Simulation summary

| formula | symmetry | case | functional | remark | result |
|---|---|---|---|---|---|
| La2Co2GeSi | P4mm | - | MACE-MPA-0 (machine-learned potential) | without LO-TO splitting | highest zone-center phonon frequency 299 cm-1 |
| K3AlP2 | Ibam | +2.4% biaxial strain in the (001) plane, other dimensions held | hybrid DFT (HSE06) | - | calculated band gap 1.39 eV |
| YPt2Cu | P4/mmm | - | hybrid DFT (HSE06) | - | lowest optical phonon at the zone centre (negative if imaginary) 102.2 cm⁻¹ |
| ScSi2 | I41/amd | - | hybrid DFT (HSE06) | - | calculated band gap 0.00 eV |